* baddeleyite-type hafnium oxide, N at the O position (N_{O}), threefold O site, charge +4, 1 unpaired electron, N relaxed off the site like an interstitial beside a vacancy, no free-carrier scattering, 1×10²⁰ cm⁻³, direction-averaged: PBEsol (partly with r2SCAN force constants) + T-matrix and Boltzmann transport (remark: the same calculation in r2SCAN missed its lab check on dopants that give free carriers; the defect's scattering is probably a little low; leaves out scattering by the defect's spin or reorientation; the host's anharmonic force constants fit less well than usual) reduction of the lattice thermal conductivity at 300 K 27 %, added thermal resistivity at 300 K 29 m K/kW
* cubic indium oxide, Au at the In position (Au_{In}), In(S6) site, charge q = 0, n_def = 1e20 cm⁻³: HSE06 (partly with r2SCAN force constants) + T-matrix and Boltzmann transport (remark: the same calculation in r2SCAN missed its lab check) reduction of the lattice thermal conductivity at 300 K 11 %, added thermal resistivity at 300 K 9.3 m K/kW
* aluminum arsenide, P in an interstitial position (P_{i}), charge state -1, free-carrier scattering neglected, defect concentration 1 × 10²⁰ cm⁻³: PBEsol (partly with r2SCAN force constants) + T-matrix and Boltzmann transport (remark: the same calculation in r2SCAN missed its lab check on dopants that give free carriers; the defect's scattering is probably a little low; from a small supercell, whose images affect the defect strongly) reduction of the lattice thermal conductivity at 300 K 65 %, added thermal resistivity at 300 K 27 m K/kW
* wurtzite beryllium oxide in P63mc, La at the Be position (La_{Be}), +1 charge state, 1 × 10²⁰ defects per cm³, excluding scattering by free carriers, isotropic average: HSE06 (partly with r2SCAN force constants) + T-matrix and Boltzmann transport (remark: the same calculation in r2SCAN missed its lab check on dopants that give free carriers; the defect's scattering is probably a little low) reduction of the lattice thermal conductivity at 300 K 69 %, added thermal resistivity at 300 K 5.8 m K/kW
* gallium antimonide, H in an interstitial position (H_{i}), charge state +1, free-carrier scattering neglected, defect concentration 1 × 10²⁰ cm⁻³: r2SCAN + T-matrix and Boltzmann transport (remark: this method missed its lab check on dopants that give free carriers; the defect's scattering is probably a little low; rough, as an atom is too loosely held to be harmonic) reduction of the lattice thermal conductivity at 300 K 29 %, added thermal resistivity at 300 K 11 m K/kW
* wurtzite AlN in P63mc, Ni on Al's site, charge -2, 1 unpaired electron, no free-carrier scattering, 1e20 defects/cm³, averaged over directions: PBEsol (partly with r2SCAN force constants) + T-matrix and Boltzmann transport (remark: the same calculation in r2SCAN missed its lab check on dopants that give free carriers; the defect's scattering is probably a little low; leaves out scattering by the defect's spin or reorientation; sensitive to a small gap between the defect's levels) reduction of the lattice thermal conductivity at 300 K 63 %, added thermal resistivity at 300 K 5.6 m K/kW
* 4H-silicon carbide, Y at the Si position (Y_{Si}), orientation-averaged, quasicubic silicon position in the 4H lattice, uncharged, 1 unpaired e⁻, defect conc. 1 x 10^20 cm^-3: HSE06 (partly with r2SCAN force constants) + T-matrix and Boltzmann transport (remark: the same calculation in r2SCAN missed its lab check; leaves out scattering by the defect's spin or reorientation; rough, as its electronic state depends on the k-points) reduction of the lattice thermal conductivity at 300 K 69 %, added thermal resistivity at 300 K 4.8 m K/kW
* zinc selenide, Sb at the Se position (Sb_{Se}), charge state -1, free-carrier scattering neglected, defect concentration 1 × 10²⁰ cm⁻³: HSE06 (partly with r2SCAN force constants) + T-matrix and Boltzmann transport (remark: the same calculation in r2SCAN missed its lab check on dopants that give free carriers; the defect's scattering is probably a little low; the change in the bonds probably reaches beyond the atoms calculated) reduction of the lattice thermal conductivity at 300 K 15 %, added thermal resistivity at 300 K 9.8 m K/kW